Formula	System	Method	Remark	Result
polar orthorhombic (Pca21) ZrO₂ with Y on 12.5% of the cation sites and Mo on 6.25% of the cation sites	0 GPa, Zr₂₆Y₄Mo₂O₆₄ quasirandom supercell, single configuration, single domain, 1-axis on the long axis, 3-axis on the polarization vector as defined from cubic fluorite	DFT (LDA)	not checked against measurements	piezoelectric constant d33,f of a clamped film (along c) -5.91 pm/V
Pca2₁ Hf₀.₅Zr₀.₅O₂ with 6.25% Lu on cation sites, compensated by vacancies on 1.56% of O sites	single-domain (111) epitaxial film at -2% in-plane biaxial strain, single Hf₁₅Zr₁₅Lu₂O₆₃ SQS, 1 ∥ long axis, 3 ∥ polarization defined relative to the fluorite phase	DFT (LDA)	not checked against measurements	piezoelectric constant d33,f of a clamped film (along its normal) -2.66 pm/V
polar orthorhombic (Pca21) ZrO2 with Ti on 6.25% of the cation sites	(111) film at +2% biaxial strain, one quasi-random Zr30Ti2O64 cell, single domain, axis 1 the long one and 3 along the polarization as counted from fluorite	DFT-PBEsol	not checked against measurements	piezoelectric constant d33,f of a clamped film (along its normal) -0.16 pm/V
Sn-substituted Pca2₁ HfO₂, 6.25% of cation sites	single-domain (001) epitaxial film at -2% in-plane biaxial strain, single Hf₃₀Sn₂O₆₄ SQS, 1 ∥ long axis, 3 ∥ polarization defined relative to the fluorite phase	DFT (LDA)	not checked against measurements	piezoelectric constant d33,f of a clamped film (along its normal) -2.30 pm/V
Gd-substituted wurtzite GaN (50% cation-site substitution)	zero stress, single Ga₂₄Gd₂₄N₄₈ SQS, monodomain state	DFT (r2SCAN)	the same calculation in r2SCAN+rVV10 missed its lab check	piezoelectric constant d33,f of a clamped film (along c) 12.66 pm/V
AlN (wurtzite), O content 6.25% of anion sites, compensating cation vacancies 2.08% of cation sites	(0001) film at +1% biaxial strain, Al47N45O3 cell, single domain	DFT (LDA)	the same calculation in r2SCAN+rVV10 missed its lab check	piezoelectric constant d33,f of a clamped film (along its normal) 5.66 pm/V
In-substituted wurtzite AlN (16.7% cation-site substitution)	(0001) film, +1% biaxial strain, one Al₄₀In₈N₄₈ SQS, single-domain	DFT (LDA)	the same calculation in r2SCAN+rVV10 missed its lab check	piezoelectric constant d33,f of a clamped film (along its normal) 4.97 pm/V
Pca2₁ HfO₂ with 6.25% Sc on cation sites, compensated by vacancies on 1.56% of O sites	single-domain (001) epitaxial film at -3% in-plane biaxial strain, single Hf₃₀Sc₂O₆₃ SQS, 1 ∥ long axis, 3 ∥ polarization defined relative to the fluorite phase	DFT (r2SCAN)	not checked against measurements	piezoelectric constant d33,f of a clamped film (along its normal) -0.45 pm/V
Ca and Hf co-doped wurtzite GaN (16.7% and 16.7% of cation sites, respectively)	(0001) film, +2% biaxial strain, one Ga₃₂Ca₈Hf₈N₄₈ SQS, single-domain	DFT-PBEsol	the same calculation in r2SCAN+rVV10 missed its lab check	piezoelectric constant d33,f of a clamped film (along its normal) 10.81 pm/V
Pca2₁ ZrO₂ with 6.25% Al on cation sites, compensated by vacancies on 1.56% of O sites	single-domain (111) epitaxial film at +2% in-plane biaxial strain, single Zr₃₀Al₂O₆₃ SQS, 1 ∥ long axis, 3 ∥ polarization defined relative to the fluorite phase	DFT-PBEsol	not checked against measurements; functionals disagree widely	piezoelectric constant d33,f of a clamped film (along its normal) 3.13 pm/V
Pca2₁ Hf₀.₅Zr₀.₅O₂ with 3.12% Mg on cation sites, compensated by vacancies on 1.56% of O sites	single-domain (111) epitaxial film at 0% in-plane biaxial strain, single Zr₁₆Hf₁₅MgO₆₃ SQS, 1 ∥ long axis, 3 ∥ polarization defined relative to the fluorite phase	DFT (LDA)	not checked against measurements	piezoelectric constant d33,f of a clamped film (along its normal) -1.31 pm/V
Si-substituted Pca2₁ Hf₀.₅Zr₀.₅O₂, 6.25% of cation sites	single-domain (001) epitaxial film at -3% in-plane biaxial strain, single Hf₁₅Zr₁₅Si₂O₆₄ SQS, 1 ∥ long axis, 3 ∥ polarization defined relative to the fluorite phase	DFT (LDA)	not checked against measurements; functionals disagree widely	piezoelectric constant d33,f of a clamped film (along its normal) -0.96 pm/V
polar orthorhombic (Pca21) ZrO₂ with Y on 9.38% of the cation sites and V on 9.38% of the cation sites	0 GPa, Zr₂₆Y₃V₃O₆₄ quasirandom supercell, single configuration, single domain, 1-axis on the long axis, 3-axis on the polarization vector as defined from cubic fluorite	r2SCAN+rVV10	not checked against measurements; the polar phase is strongly distorted; functionals disagree widely	piezoelectric constant d33,f of a clamped film (along c) -26.22 pm/V
polar orthorhombic (Pca21) ZrO2 with Sn on 18.8% of the cation sites	stress-free, one quasi-random Zr26Sn6O64 cell, single domain, axis 1 the long one and 3 along the polarization as counted from fluorite	DFT (LDA)	not checked against measurements	piezoelectric constant d33,f of a clamped film (along c) -7.68 pm/V
Hf₀.₅Zr₀.₅O₂ (Pca2₁)	single-domain (001) epitaxial film at +2% in-plane biaxial strain, single Hf₁₆Zr₁₆O₆₄ SQS, 1 ∥ long axis, 3 ∥ polarization defined relative to the fluorite phase	DFT (r2SCAN)	not checked against measurements	piezoelectric constant d33,f of a clamped film (along its normal) -5.87 pm/V
polar orthorhombic (Pca21) HfO2 with La on 6.25% of the cation sites and compensating vacancies on 1.56% of the O sites	(001) film at +3% biaxial strain, one quasi-random Hf30La2O63 cell, single domain, axis 1 the long one and 3 along the polarization as counted from fluorite	DFT (LDA)	not checked against measurements	piezoelectric constant d33,f of a clamped film (along its normal) -7.74 pm/V
Si-substituted Pca2₁ ZrO₂, 6.25% of cation sites	single-domain (111) epitaxial film at -1% in-plane biaxial strain, single Zr₃₀Si₂O₆₄ SQS, 1 ∥ long axis, 3 ∥ polarization defined relative to the fluorite phase	DFT (r2SCAN)	not checked against measurements; the polar phase is strongly distorted	piezoelectric constant d33,f of a clamped film (along its normal) -8.17 pm/V
Pca2₁ HfO₂ with 3.12% Ba on cation sites, compensated by vacancies on 1.56% of O sites	single-domain (111) epitaxial film at +3% in-plane biaxial strain, single Hf₃₁BaO₆₃ SQS, 1 ∥ long axis, 3 ∥ polarization defined relative to the fluorite phase	DFT (LDA)	not checked against measurements; functionals disagree widely	piezoelectric constant d33,f of a clamped film (along its normal) -0.01 pm/V
wurtzite Al0.67Sc0.33N with Y on 8.33% of the cation sites	(0001) film at +2% biaxial strain, one quasi-random Al28Sc16Y4N48 cell, single domain	DFT (r2SCAN)	the same calculation in r2SCAN+rVV10 missed its lab check	piezoelectric constant d33,f of a clamped film (along its normal) 20.27 pm/V
nitrogen-doped polar orthorhombic HfO₂ (space group Pca2_1), N on 3.12% of anion sites, compensating V_O on 1.56% of O sites	monodomain (111) film under 0% biaxial epitaxial strain, Hf₃₂O₆₁N₂ cell, long axis along 1, polarization (relative to fluorite) along 3	DFT (LDA)	not checked against measurements	piezoelectric constant d33,f of a clamped film (along its normal) -1.10 pm/V
polar orthorhombic (Pca21) ZrO₂ with Gd on 12.5% of the cation sites and Ta on 12.5% of the cation sites	0 GPa, Zr₂₄Gd₄Ta₄O₆₄ quasirandom supercell, single configuration, single domain, 1-axis on the long axis, 3-axis on the polarization vector as defined from cubic fluorite	r2SCAN+rVV10	not checked against measurements	piezoelectric constant d33,f of a clamped film (along c) -6.30 pm/V
Al–Ge co-doped polar o-phase HfO₂ (Pca2_1) with Al on 12.5% and Ge on 6.25% of cation sites, compensated by vacancies on 3.12% of O sites	0 GPa, Hf₂₆Al₄Ge₂O₆₂ quasirandom supercell, single configuration, single domain, 1-axis on the long axis, 3-axis on the polarization vector as defined from cubic fluorite	hybrid DFT (HSE06)	not checked against measurements; the polar phase is strongly distorted	piezoelectric constant d33,f of a clamped film (along c) -2.85 pm/V
Ga-substituted wurtzite Al₀.₇₅Sc₀.₂₅N (16.7% cation-site substitution)	(0001) film, -2% biaxial strain, one Al₂₈Sc₁₂Ga₈N₄₈ SQS, single-domain	DFT (LDA)	the same calculation in r2SCAN+rVV10 missed its lab check	piezoelectric constant d33,f of a clamped film (along its normal) 5.25 pm/V
B-substituted wurtzite AlN (4.17% cation-site substitution)	(0001) film, +3% biaxial strain, one Al₄₆B₂N₄₈ SQS, single-domain	DFT (LDA)	the same calculation in r2SCAN+rVV10 missed its lab check	piezoelectric constant d33,f of a clamped film (along its normal) 8.20 pm/V
Sc-substituted wurtzite AlN (25% cation-site substitution)	(0001) film, +2% biaxial strain, one Al₃₆Sc₁₂N₄₈ SQS, single-domain	DFT-PBEsol	not checked against measurements	piezoelectric constant d33,f of a clamped film (along its normal) 17.95 pm/V
polar orthorhombic (Pca21) ZrO2 with Ga on 6.25% of the cation sites and compensating vacancies on 1.56% of the O sites	(111) film at 0% biaxial strain, one quasi-random Zr30Ga2O63 cell, single domain, axis 1 the long one and 3 along the polarization as counted from fluorite	r2SCAN+rVV10	not checked against measurements	piezoelectric constant d33,f of a clamped film (along its normal) -3.79 pm/V
polar orthorhombic (Pca21) HfO2 with Er on 6.25% of the cation sites and compensating vacancies on 1.56% of the O sites	(001) film at 0% biaxial strain, one quasi-random Hf30Er2O63 cell, single domain, axis 1 the long one and 3 along the polarization as counted from fluorite	DFT (LDA)	not checked against measurements	piezoelectric constant d33,f of a clamped film (along its normal) -3.54 pm/V
polar orthorhombic (Pca21) ZrO₂ with Sr on 6.25% of the cation sites and Mo on 6.25% of the cation sites	0 GPa, Zr₂₈Sr₂Mo₂O₆₄ quasirandom supercell, single configuration, single domain, 1-axis on the long axis, 3-axis on the polarization vector as defined from cubic fluorite	DFT (r2SCAN)	not checked against measurements; the polar phase is strongly distorted; functionals disagree widely	piezoelectric constant d33,f of a clamped film (along c) -26.92 pm/V
Pca2₁ ZrO₂ with 6.25% Ba on cation sites, compensated by vacancies on 3.12% of O sites	single-domain (001) epitaxial film at 0% in-plane biaxial strain, single Zr₃₀Ba₂O₆₂ SQS, 1 ∥ long axis, 3 ∥ polarization defined relative to the fluorite phase	DFT-PBEsol	not checked against measurements	piezoelectric constant d33,f of a clamped film (along its normal) -5.48 pm/V
polar orthorhombic (Pca21) Hf₀.₅Zr₀.₅O₂ with Y on 6.25% of the cation sites and Ta on 6.25% of the cation sites	single-domain (001) epitaxial film at 0% in-plane biaxial strain, single Hf₁₄Zr₁₄Y₂Ta₂O₆₄ SQS, 1 ∥ long axis, 3 ∥ polarization defined relative to the fluorite phase	r2SCAN+rVV10	not checked against measurements	piezoelectric constant d33,f of a clamped film (along its normal) -4.11 pm/V
wurtzite AlN with Ca on 8.33% of the cation sites and Hf on 8.33% of the cation sites	(0001) film at +2% biaxial strain, one quasi-random Al40Ca4Hf4N48 cell, single domain	DFT-PBEsol	the same calculation in r2SCAN+rVV10 missed its lab check	piezoelectric constant d33,f of a clamped film (along its normal) 11.02 pm/V
polar orthorhombic (Pca21) HfO2 with uncompensated vacancies on 1.56% of the O sites	(001) film at 0% biaxial strain, Hf32O63 cell, single domain, axis 1 the long one and 3 along the polarization as counted from fluorite	r2SCAN+rVV10	not checked against measurements	piezoelectric constant d33,f of a clamped film (along its normal) -3.87 pm/V